DFT results

Crystal & Symmetry & Functional & Remark & Result \\
\hline
Ag2 Cd1 S2 Se2 Sn1 (100) & C2, no. 5 & r2SCAN+rVV10 & may be polar & surface energy 0.93 J/m² \\
Cl1 Ge1 & R$\bar{3}$m, no. 166 & r²SCAN & - & bulk modulus 14 GPa \\
Ca2 Si1 Zn5 & Cmcm, no. 63 & r²SCAN & - & bulk modulus 64 GPa \\
Ni12 Pt2 Si7 & P$\bar{6}$, no. 174 & r²SCAN & - & shear modulus 63 GPa; Young's modulus 173 GPa \\